Simulation summary

We ran rev-vdW-DF2 on SiH(CH3)3* dissociation into SiH(CH3)2* and CH3* on O-precovered Mo(110) (10.7 O/nm²) (lateral cell area: 1.12 nm²) (remark: this method missed its lab check on clean surfaces' barriers; the layer has a lower arrangement that the search missed; a lower path, on which other bonds change too, may exist; the clean surface's value is doubtful; further bonds break past the saddle) and found that its transition-state energy relative to that on the clean surface, both referenced to the gas phase is 0.36 eV.

We ran RPBE//rev-vdW-DF2 on the reaction Ru(dmpd)2* → Ru(CH3C(CH2)CHC(CH2)CH2)(dmpd)* + H* on Ru(10-15) precovered with 1.2 dmpd per nm² (1.69 nm² cell, dmpd: 2,4-dimethylpentadienyl) (remark: it binds differently on the clean surface) and found that its transition-state energy relative to that on the clean surface, both referenced to the gas phase is 2.08 eV.

When the reaction TiCpCl3* → TiCpCl2* + Cl* on Al-terminated γ-TiAl(110) precovered with 7.3 CH3 per nm² (lateral cell area: 1.37 nm²) is calculated with RPBE//rev-vdW-DF2 (remark: the surface itself rearranges; counts from the reactant's rearranged layer; the clean surface's value is doubtful), the transition-state energy relative to that on the clean surface, both referenced to the gas phase is 2.04 eV.

When the reaction SiH3N(CH3)2* → N(CH3)2* + SiH3* on Si-terminated C54-TiSi2(111) precovered with 3.9 (Cp) per nm² (1.82 nm² cell) is calculated with optB88-vdW//rev-vdW-DF2 (remark: the same calculation in rev-vdW-DF2 missed its lab check on clean surfaces' barriers; the layer has a lower arrangement that the search missed; the surface itself rearranges; the layer rearranges into a higher form than its reference, and a lower one may exist; getting through the layer probably has a higher barrier; it binds differently on the clean surface; the clean surface's cell may differ in width; the clean surface's value is doubtful), the transition-state energy relative to that on the clean surface, both referenced to the gas phase is 1.28 eV.

We ran rev-vdW-DF2 on the elementary step Ni(CO)4* → Ni(CO)3* + CO* on NiAl(110) (Al/Ni termination) precovered with 3.2 CH3 per nm² (lateral cell area: 0.94 nm²) (remark: this method missed its lab check on clean surfaces' barriers; the clean surface was searched harder than the layer; the clean surface's value is doubtful) and found that its transition-state energy relative to that on the clean surface, both referenced to the gas phase is -0.04 eV.

We ran r²SCAN+rVV10//rev-vdW-DF2 on the reaction Cu(hfac)(cod)* → Cu(cyclo[CCH2CH2CHCHCH2CH2CH])(hfac)* + H* on Al-terminated θ-CuAl2(001) precovered with 3.8 CH3 per nm² (1.83 nm² cell, cod: 1,5-cyclooctadiene, hfac: hexafluoroacetylacetonate) (remark: the same calculation in rev-vdW-DF2 missed its lab check on clean surfaces' barriers; the surface itself rearranges; the search may have missed a lower arrangement of the layer; the barrier may be too low, as DFT didn't follow the whole path; the clean surface was searched harder than the layer; the clean surface's value is doubtful; it binds differently on the clean surface) and found that its transition-state energy relative to that on the clean surface, both referenced to the gas phase is -0.58 eV.

When the reaction Ir(C2H4)2(acac)* → Ir(C2H4)(acac)* + C2H4* on Ir(211) precovered with 2.2 B per nm² (1.82 nm² cell, acac: acetylacetonate) is calculated with rev-vdW-DF2 (remark: this method missed its lab check on clean surfaces' barriers; DFT didn't follow the whole path; the clean surface's value is doubtful), the transition-state energy relative to that on the clean surface, both referenced to the gas phase is 0.08 eV.

We ran RPBE//rev-vdW-DF2 on adsorbed Si3H8 reacting with adsorbed I to give adsorbed SiH3SiH2SiH2 plus adsorbed HI on the Si-terminated (110) surface of Mo3Si precovered with 5.9 I per nm² (lateral cell area: 1.35 nm²) (remark: the layer rearranges into a higher form than its reference, and a lower one may exist; it binds differently on the clean surface) and found that its transition-state energy relative to that on the clean surface, both referenced to the gas phase is 4.12 eV.